Calculated properties

Crystal	Space group	Case	Method	Result
CrTiN2	R-3m	W substituting for Ti, 1 in 7	PBEsol	D(E) averaged from about 0.4 eV below to about 0.4 eV above EF 0.428 states/eV per atom; spin polarization P close to the Fermi level -12.84 %; total spin moment ms of the cell 12.9 μB; highest spin magnetic moment among all atomic sites 1.861 μB
HfZr2N3	Immm	-	PET-OMAD-S (machine-learned potential)	transverse sound velocity vt of the polycrystalline aggregate 3.824 km/s; Debye characteristic temperature from elastic data 558.6 K
trigonal AlScYN3	P3m1, No. 156	Pb on the Al site (Pb(Al)), 1 in 4	PBE	computed widest DOS gap near the Fermi level EF 0.496 eV; computed energy gap between occupied and unoccupied states 0.000 eV
monoclinic BiSbSeTe2	Pm, No. 6	isolated sheet, 2 layers	PET-MAD-S 1.6+D3(BJ) (machine-learned potential)	cleaving energy 0.33 J m-2
C54 TiSi2	-	(100) slab, 4.8 Å film	PBEsol	D(E) averaged from about 0.2 eV below to about 0.2 eV above EF 0.627 states/eV per atom
orthorhombic ordered PbS0.5Se0.5	Pmn2_1, No. 31	-	MACE-MPA-0 (machine-learned potential)	Hill shear modulus 19.18 GPa; aggregate Young's modulus Y (VRH) 49.45 GPa; Poisson's ratio from the Hill-averaged bulk and shear moduli 0.289; longitudinal wave velocity of the polycrystalline aggregate 2.927 km/s; transverse sound velocity vt of the polycrystalline aggregate 1.595 km/s; Debye characteristic temperature from elastic data 172.5 K
tetragonal SnZrPb2O6	P4mm, No. 99	-	PBE0	computed electronic band gap 4.18 eV
orthorhombic Zn3Hg2S4Se	Imm2, No. 44	(010) slab, 5.9 Å film	SCAN	E_vac − E_CBM 4.16 eV
4Hc-TaSe2	-	isolated sheet, 4 layers	r2SCAN	D(E) averaged from about 0.2 eV below to about 0.2 eV above EF 0.747 states/eV per atom
tetragonal CuAg	P4/nmm, No. 129	(001) slab, 14.3 Å film	EAM (force field)	γ_surf 0.94 J m-2
α-Ta	-	(110) slab, 7.0 Å film	LDA	D(E) averaged from about 0.2 eV below to about 0.2 eV above EF 1.257 states/eV per atom
tetragonal ordered Mg0.5Zn0.5O	P4/mmm, No. 123	-	PBEsol+U	highest phonon frequency at q = 0 for the cell used in the calculation 501.6 1/cm; mixing enthalpy with respect to Fm-3m ZnO and Fm-3m MgO -9.065 meV per atom